DFT results

GaInS3 in Cmc21 / HSE06+D3(BJ) / formation enthalpy: -0.87 eV/atom
PtAg in P4/nmm / r²SCAN / mean density of states in a window of roughly ±0.2 eV centred on E_F: 0.786 states/eV per atom / mean Fermi velocity ⟨v_F⟩: 4.437 10⁵ m/s / Hill shear modulus: 53.63 GPa / E_VRH: 145.5 GPa / elastic stiffness c11: 287.2 GPa / elastic stiffness c12: 94.14 GPa
LiZrPdGa in F-43m / HSE06 / calculated minimum direct band gap: 1.636 eV
Pb3Se2Te in C2/c / r2SCAN+rVV10 / formation enthalpy: -0.60 eV/atom